r²SCAN-D4/SMD//B3LYP-D4 gives Sn–N bond cleavage in Sn(OH)3-NHSn(OH)3 (a cluster model of an oxidized tin nitride surface) by HF2⁻ in aqueous solution (pathway with the entering group first bound to the metal, at 1 M etchant with 3 more explicit waters) (remark: this method missed its lab check; includes the metal's uptake of water; the metal may hold too few waters; forms with a further bridge, which can be much lower, were left out) a Gibbs energy change from the separated reactants to transition state 2 (formation of the Sn–F bond accompanied by hydrogen transfer) at 25 °C of -118.2 kJ mol⁻¹, a Gibbs free energy change at 25 °C from the separated reactants to the second intermediate, with the bond intact and a new non-water ligand on the metal center of -177.8 kJ mol⁻¹ and a relative Gibbs energy of TS3 (Sn-N scission, 25 °C, separated reactants = 0) of -102.5 kJ mol⁻¹.
LC-ωPBE-D3(BJ)/SMD//B3LYP-D4 predicts that acid hydrolysis of the Si–N bond in the silicon nitride cluster model Si(NH2)3-NH2 by H3O⁺ in aqueous solution (microsolvated by 6 extra waters, 1 mol/L etchant, associative route) (remark: this method missed its lab check; in ωB97M-V/SMD it lies below a neighboring minimum, so is no barrier from that side) has a ΔG(separated reactants → TS2) at 25 °C (H transfer) of -23.7 kJ mol⁻¹ and a relative free energy of TS3 (2 H transfers, 25 °C, isolated reactants = 0) of -23.1 kJ mol⁻¹.